DFT results

Within r2SCAN+rVV10, the reaction Mo(MeCp)(CO)(NO)* + H2 → MoH(MeCp)(CO)(NO)* + H* (with that H on an atom that held the fragment, with further changes of bonds) on amorphous MoO3 with 4.1 OH per nm² (a model of molybdenum's native oxide), carrying the product of Mo(MeCp)(CO)2(NO) → Mo(MeCp)(CO)(NO)* + CO (slab cell with a surface area of 1.46 nm²) (remark: one patch of a glass that a learned potential made; the precursor's own reaction is doubtful) is found to have a Bader atomic charge of the O atom taking part in the reaction, at the transition state of -0.97 e and a Bader atomic charge of the Mo atom taking part in the reaction, at the transition state of 1.76 e.
H2 adsorbed on surface product of Mo(NMe2)4 + O-H* → O-Mo(NMe2)3* + NHMe2 on a-TiO2 with 4.1 OH sites per square nanometer (slab cell with a surface area of 1.46 nm²) was studied in HSE06-D3(BJ)//r2SCAN+rVV10 (remark: not checked against measurements; one patch of a glass that a learned potential made; the precursor's own reaction is doubtful), where its E_ads of the molecule (negative = bound) equals -0.07 eV.
The reaction RuO4 → RuO3* + O* (opening one of the surface's Si-Si bonds, with one of its O inserted into a bond of the surface) on Cl-terminated Si(100)-(2×1), one Cl per surface dimer atom (cell footprint 1.18 nm², gas pressure set to 10 Pa) was studied in transition-state theory on r2SCAN+rVV10 (remark: this method missed its lab check on sticking probabilities; a higher saddle may lie on the way; a lower, reacted state exists; a structure isn't fully relaxed; other bonds change too; the product isn't quite the equation's), where its log10 of the net turnover frequency in s⁻¹ at 150 °C, neglecting competing reactions equals 4.3, its log10 of the net turnover frequency in s⁻¹ at 250 °C, neglecting competing reactions equals 4.3, its log10 of the net turnover frequency in s⁻¹ at 350 °C, neglecting competing reactions equals 4.2 and its log10 of the net turnover frequency in s⁻¹ at 450 °C, neglecting competing reactions equals 4.2.
Trimethylindium adsorbed on a full inhibitor layer of (dimethylamino)trimethylsilane (bound by SiMe3(NMe2) + H* → SiC3H9* + C2H7N; 2.7 per nm²), less one molecule per cell, on amorphous Al2O3 surface bearing 7.2 OH groups per nm² (cell footprint 1.11 nm², gas pressure set to 10 Pa) was studied in transition-state theory on rev-vdW-DF2//r2SCAN+rVV10 (remark: not checked against measurements; one patch of a glass that a learned potential made; the slab has a lower form; with estimated vibrations), where its log₁₀ of the equilibrium fractional surface coverage of the undissociated molecule at 250 °C, reactions excluded equals -5.5.
Within transition-state theory on optB88-vdW//r2SCAN+rVV10, tricarbonyl(trimethylenemethane)ruthenium adsorbed on W(110) surface covered by half a monolayer of oxygen on triply coordinated sites in a (2×1) pattern (slab cell with a surface area of 1.13 nm²) (remark: not checked against measurements; a bond of the adsorbed molecule is much longer than in the gas; a lower, reacted state exists) is found to have an Arrhenius activation energy Ea,des for desorption of the intact molecule, T = 250 °C of 0.71 eV, a lg(k_des/s⁻¹), molecular desorption, T = 150 °C of 11.0 and a lg(k_des/s⁻¹), molecular desorption, T = 250 °C of 12.6.
Within r2SCAN+rVV10, Mo(CO)6 adsorbed on chlorinated (-111) face of monoclinic-phase HfO2 with 2.3 singly coordinated and 6.9 bridging Cl ligands per nm² (slab cell with a surface area of 1.31 nm²) (remark: includes the strain of a crowded layer) is found to have a change in the cell's dipole moment on adsorption (positive if its positive end points outward) of 0.04 e Å, a ZPVE contribution to the adsorption energy of 0.01 eV and an entropy change upon adsorption within the harmonic approximation, T = 250 °C, p = 1 bar of -168 J/(mol K).
Tricarbonyl(trimethylenemethane)ruthenium adsorbed on a full inhibitor layer of butyltrihydroxysilane (bound by Si(nBu)(OH)3 → SiC4H11O3* + ½ H2; 5.4 per nm²), less one molecule per cell, on bare Cu(111) (1.48 nm² cell) was studied in r2SCAN+rVV10 (remark: the reference layer relaxed to a lower form), where its smallest separation between an O atom of the molecule and an H atom of an inhibitor equals 2.66 angstrom, its Ru height of the precursor above the pristine layer's top heavy atom equals 2.7 angstrom and its Bader net charge of the adsorbate equals -0.01 e.
Bis(ethylcyclopentadienyl)ruthenium adsorbed on a full inhibitor layer of butylsilane (bound by SiH3(nBu) → SiC4H10* + H2; 6.3 per nm²), less one molecule per cell, on pristine Ru(0001) (slab cell with a surface area of 1.57 nm²) was studied in optB88-vdW//r2SCAN+rVV10 (remark: not checked against measurements; the reference layer relaxed to a lower form), where its E_ads of the molecule (negative = bound) equals -0.87 eV.
Tetrakis(dimethylamido)hafnium adsorbed on a full inhibitor layer of aniline (bound by aniline + OH* → C6H6N* + H2O; 3.3 per nm²) on hydroxylated hexagonal La2O3(0001) (10.0 OH/nm²) (cell footprint 1.20 nm², gas pressure set to 10 Pa) was studied in transition-state theory on optB88-vdW//r2SCAN+rVV10 (remark: not checked against measurements; the slab has a lower form; the surface has many forms, and lower ones may exist; with estimated vibrations), where its log₁₀ of the equilibrium fractional surface coverage of the undissociated molecule at 250 °C, reactions excluded equals -6.3.
Within HSE06-D3(BJ)//r2SCAN+rVV10, the reaction O-H* + Ni(dmap)2 → O-Ni(dmap)* + Hdmap (Ni(dmap)2 = bis(1-dimethylamino-2-propoxo)nickel) at a full inhibitor layer of (dimethylamino)trimethylsilane (bound by SiMe3(NMe2) + H* → SiC3H9* + C2H7N; 2.8 per nm²) on amorphous SiO2 surface bearing 4.1 OH groups per nm² (slab cell with a surface area of 1.45 nm²) (remark: not checked against measurements; crowded by its periodic images; from a constrained structure, not a true saddle; its electronic state is in doubt; one patch of a glass that a learned potential made; the slab has a lower form) is found to have an activation barrier from the adsorbed state of 2.88 eV.
The reaction Ru(EtCp)2 → C14H17Ru* + H* (by C-H scission, on the surface's metal atoms; Ru(EtCp)2 = bis(ethylcyclopentadienyl)ruthenium) at a full inhibitor layer of butylsilane (bound by SiH3(nBu) → SiC4H11* + ½ H2; 5.6 per nm²) on bare TiN(100) surface (cell footprint 1.78 nm², gas pressure set to 10 Pa) was studied in transition-state theory on optB88-vdW//r2SCAN+rVV10 (remark: not checked against measurements; a structure isn't fully relaxed; from a constrained structure, not a true saddle; the inhibitors move aside, over an unknown barrier; with estimated vibrations), where its Arrhenius activation energy of the reaction from the adsorbed state at 250 °C equals 6.73 eV, its log10 of the first-order rate constant for reaction of the adsorbed species, in s⁻¹, at 250 °C equals -51.3 and its log10 of the reactive sticking probability at 250 °C equals -64.6.
MoCl5 adsorbed on a full inhibitor layer of ethanol (bound by EtOH + OH* → C2H5O* + H2O; 3.4 per nm²), less one molecule per cell, on amorphous WO3 with 4.1 OH per nm² (a model of tungsten's native oxide) (1.46 nm² cell) was studied in transition-state theory on rev-vdW-DF2//r2SCAN+rVV10 (remark: not checked against measurements; one patch of a glass that a learned potential made; with estimated vibrations), where its Arrhenius activation energy Ea,des for desorption of the intact molecule, T = 400 °C equals 0.80 eV, its lg(k_des/s⁻¹), molecular desorption, T = 250 °C equals 10.0, its lg(k_des/s⁻¹), molecular desorption, T = 400 °C equals 11.7 and its lg(k_des/s⁻¹), molecular desorption, T = 550 °C equals 12.8.
AlCl3 adsorbed on a full inhibitor layer of butanethiol (bound by BuSH → C4H9S* + ½ H2; 5.9 per nm²), less one molecule per cell, on bare Mo(110) (1.54 nm² cell) was studied in r2SCAN+rVV10 (remark: it binds more strongly between the inhibitors), where its smallest separation between an Al atom of the molecule and an H atom of an inhibitor equals 2.02 angstrom, its Al height of the precursor above the pristine layer's top heavy atom equals 1.6 angstrom and its Bader net charge of the adsorbate equals 0.01 e.
Bis(ethylcyclopentadienyl)ruthenium adsorbed on a full inhibitor layer of octylphosphonic acid (bound by OctPO3H2 + NH2* → PC8H18O3* + NH3; 4.3 per nm²), less one molecule per cell, on amorphous Si3N4 with 4.3 NH2 and 4.3 NH per nm² (1.16 nm² cell) was studied in optB88-vdW//r2SCAN+rVV10 (remark: not checked against measurements; one patch of a glass that a learned potential made; the reference layer relaxed to a lower form; the slab has a lower form), where its E_ads of the molecule (negative = bound) equals -0.86 eV.
The reaction Mo(NtBu)2(NMe2)* + H2 → MoH(NtBu)(NHtBu)(NMe2)* on wurtzite CoO(0001) with 5.7 bridging OH per nm² (a model of cobalt's native oxide), carrying the product of O-H* + Mo(NtBu)2(NMe2)2 → O-Mo(NtBu)2(NMe2)* + HNMe2 (slab cell with a surface area of 1.40 nm²) was studied in rev-vdW-DF2//r2SCAN+rVV10 (remark: not checked against measurements; the reference surface relaxed to a lower form; this method nearly closes the oxide's gap), where its activation barrier from the adsorbed state equals 1.09 eV, its apparent barrier (transition state vs. separated reactants) equals 1.03 eV and its reaction energy from the separated reactants to the adsorbed products equals -0.15 eV.
The reaction Ru(C5H5)* + H2 → RuH* + CpH on AlN(0001), with NH2 on three in four of the top Al atoms and NH3 on the rest, carrying the product of N-H* + RuCp2 → N-Ru(C5H5)* + CpH (slab cell with a surface area of 1.00 nm²) was studied in HSE06-D3(BJ)//r2SCAN+rVV10 (remark: not checked against measurements; a structure isn't fully relaxed; the polar slab has an unscreened field; the reference surface relaxed to a lower form), where its reaction energy including product desorption, relative to the separated reactants equals 2.98 eV and its by-product desorption energy equals 2.00 eV.
Within optB88-vdW//r2SCAN+rVV10, MoO2Cl2 adsorbed on a full inhibitor layer of aniline (bound by aniline → C6H6N* + ½ H2; 3.9 per nm²) on bare cubic TaN(100), distorted (slab cell with a surface area of 1.54 nm²) (remark: not checked against measurements; its electronic state is in doubt; the adsorbed precursor is ionized, so this holds only at about one per cell; the ideal slab's distortion is peculiar to this cell) is found to have an E_ads of the molecule (negative = bound) of -1.40 eV.